Simulation summary

Al4CoY2Si2 [I4/mmm] / r²SCAN / R(450 nm) 44 % / R(550 nm) 45 % / R(633 nm) 46 % / R(650 nm) 46 %
K2CePa2Se6 [C2/m] / r2SCAN+rVV10 / protactinium 5f occupation number per atom 1.9 / band center ε_5f − EF of occupied Pa states -1.16 eV / selenium 4p occupation number per atom 4.6 / band center ε_4p − EF of occupied Se states -3.68 eV
GaZnMo4C2 [P-6m2] / r²SCAN / shortest Mo–C distance 2.10 Å / shortest Mo–Ga distance 2.73 Å / shortest Mo–Zn distance 2.78 Å
InZnPdIr [F-43m] / r²SCAN / R(450 nm) 46 % / R(550 nm) 59 % / R(633 nm) 55 % / R(650 nm) 55 %
Sc2Mg3Ga3 [Pm] / r²SCAN / bandwidth of hyperbolic dispersion 0.00 eV / average interband ε₂ between 800 and 2500 nm 37
ThAg2Cl6 [Pnnm] / r2SCAN+rVV10 / silver 4d occupation number per atom 9.9 / DOS-weighted average of E − E_VBM over occupied Ag 4d states -1.82 eV / thorium 6d occupation number per atom 2.0 / thorium 5f occupation number per atom 0.6 / DOS-weighted average of E − E_VBM over occupied Th 5f states -2.20 eV / chlorine 3p occupation number per atom 5.4
Bi2InMg9 [P4/mmm] / r²SCAN / volume 23.3 A^3/atom
TlH2PO4 [P-1] / r²SCAN / electron effective mass at 4° from the b axis 0.48 m_e / conduction-band effective mass at 4° from the a axis 1.1 m_e
PdCaP [Pmc2_1] / r²SCAN / palladium 4d occupation number per atom 9.3 / band center ε_4d − EF of occupied Pd states -3.77 eV / phosphorus 3p occupation number per atom 4.3 / band center ε_3p − EF of occupied P states -3.26 eV
UHSeBr [R3m] / r2SCAN+rVV10 / effective density of states at the valence band edge at 300 K 4.3e+20 per cm³ / E(VB) − E(VB−1) in the spin channel of the valence-band maximum 0.00 eV / energy distance to the opposite-spin VBM 1.09 eV
Ga3ZnV4 [Pmna] / r²SCAN / vanadium 3d occupation number per atom 4.0 / band center ε_3d − EF of occupied V states -1.69 eV / zinc 3d occupation number per atom 9.9 / band center ε_3d − EF of occupied Zn states -7.67 eV / gallium 4s occupation number per atom 1.1 / band center ε_4s − EF of occupied Ga states -7.29 eV
Sb2O5C [Cm] / r2SCAN+rVV10 shifted to the HSE06 gap / refractive index at 589 nm at 6° to the c axis 1.98 / b-axis refractive index at 589 nm 2.12 / refractive index n for 589 nm light polarised nearly normal to the b–c plane 2.12